With rev-vdW-DF2, we obtain for Sc₂Si₄O₁₁ (space group P1̄, No. 2) (remark: doubtful) a reciprocal of the direction-averaged inverse hole effective mass of 5.932 m₀.

With MS-PBEl, we obtain for Mg₃ZnSeS₂Te (space group C2, No. 5) a reciprocal of the direction-averaged inverse hole effective mass of 0.661 m₀.

Calculations on Mg₂SnS₄ (magnesium tin sulfide) (space group I4̄2m, No. 121) with GGA-PBEsol yield a reciprocal of the direction-averaged inverse hole effective mass of 0.694 m₀, a Hill-averaged shear modulus G_H of 11.87 GPa, a Young's modulus E in the Hill approximation of 31.17 GPa, a C11 of 36.43 GPa and a C12 of 18.65 GPa.

Calculations on BeNa₂F₄ (beryllium sodium fluoride) (space group I4̄2m, No. 121) with GGA-PBEsol yield a reciprocal of the direction-averaged inverse hole effective mass of 4.682 m₀.

With GGA-PBEsol, we obtain for Ag₄Y₃SbO₄S₄ (space group I4mm, No. 107) (fixed Ag₄Bi₃SbO₄S₄ cell) a reciprocal of the direction-averaged inverse hole effective mass of 1.006 m₀.

With rev-vdW-DF2, we obtain for Mg₂ZnO₃ (magnesium zinc oxide) (space group P2₁/m, No. 11) (remark: doubtful: it relaxed to a cell whose proportions differ from the given one's by over 8%) a reciprocal of the direction-averaged inverse hole effective mass of 1.385 m₀.

Calculations on C₁₀H₈Br₂Cl₂P₂Pt (space group P1̄, No. 2) with rev-vdW-DF2 (remark: doubtful) yield a reciprocal of the direction-averaged inverse hole effective mass of 5.644 m₀.

Calculations on LuHfNO₂ (space group Imma, No. 74) with WC yield a reciprocal of the direction-averaged inverse hole effective mass of 0.343 m₀.

Calculations on BeFeSi (beryllium iron silicide) (space group I4mm, No. 107) with r²SCAN yield a reciprocal of the direction-averaged inverse hole effective mass of 0.382 m₀.

With r²SCAN-L, we obtain for Pb2SnSSe2 (space group Imm2) (remark: doubtful: the gap is so narrow that the bands may be inverted) a reciprocal of the direction-averaged inverse hole effective mass of 0.102 m₀.

Calculations on MgZrTe₂ (magnesium zirconium telluride) (space group P6₃/mmc, No. 194) (under an applied pressure of 1 GPa) with GGA-PBEsol (remark: doubtful: the gap is so narrow that the bands may be inverted) yield a reciprocal of the direction-averaged inverse hole effective mass of 0.739 m₀.

With GGA-PBEsol, we obtain for pre-perovskite PbTiO3 (space group I4/m) a reciprocal of the direction-averaged inverse hole effective mass of 1.082 m₀.

Calculations on Zn₂Cd₂S₂SeTe (space group Aem2, No. 39) with r²SCAN (remark: doubtful) yield a reciprocal of the direction-averaged inverse hole effective mass of 0.480 m₀.

With HLE16, we obtain for Lu₂TaNbN₄O₂ (space group Pm, No. 6) (remark: doubtful) a reciprocal of the direction-averaged inverse hole effective mass of 1.580 m₀.

Calculations on CuAl2S3I (space group Cm) with mBJ (remark: doubtful) yield a reciprocal of the direction-averaged inverse hole effective mass of 2.514 m₀.

With r²SCAN, we obtain for CuZnHgBSe₄ (space group I4̄, No. 82) ([100] axis strained uniaxially by -1%) a reciprocal of the direction-averaged inverse hole effective mass of 0.250 m₀, a strain energy of 0.400 meV per atom and an applied uniaxial stress (σ > 0 for tension) of -0.578 GPa.

Calculations on Cd4ZnS5 (space group I-4m2) with DFT-LDA yield a reciprocal of the direction-averaged inverse hole effective mass of 0.270 m₀.

Calculations on CdBe₇S₅Se₃ (space group P3m1, No. 156) with r²SCAN+rVV10 yield a reciprocal of the direction-averaged inverse hole effective mass of 0.695 m₀ and a median energy of optical transitions of 7.359 eV.

Calculations on ordered CuI₀.₇₅Cl₀.₂₅ (space group P4̄3m, No. 215) (under biaxial strain of -1.5% in the (001) plane, other dimensions fixed) with GGA-PBEsol yield a reciprocal of the direction-averaged inverse hole effective mass of 0.421 m₀, a strain energy of 4.199 meV per atom and a ⟨σ_∥⟩ (tension positive) of -1.732 GPa.

Calculations on Sr4MgTe5 (space group I4/mmm) with r²SCAN yield a reciprocal of the direction-averaged inverse hole effective mass of 0.439 m₀.

Calculations on RbPbAs (rubidium lead arsenide) (space group P6₃mc, No. 186) with rSCAN yield a reciprocal of the direction-averaged inverse hole effective mass of 0.413 m₀.

With MVS, we obtain for SrO₂ (strontium oxide) (space group I4/mmm, No. 139) (under an applied pressure of 3 GPa) (remark: doubtful) a reciprocal of the direction-averaged inverse hole effective mass of 2.325 m₀.

With r²SCAN+D3(BJ)-ATM, we obtain for Cs₂CaZn₂S₄ (cesium calcium zinc sulfide) (space group C2/m, No. 12) (remark: doubtful) a reciprocal of the direction-averaged inverse hole effective mass of 0.876 m₀.

Calculations on AuScO2 (space group R-3m) with PBEsol+U yield a reciprocal of the direction-averaged inverse hole effective mass of 0.341 m₀, a Hill-averaged shear modulus G_H of 44.07 GPa, a Young's modulus E in the Hill approximation of 120.4 GPa, a C11 of 210.9 GPa and a C12 of 76.59 GPa.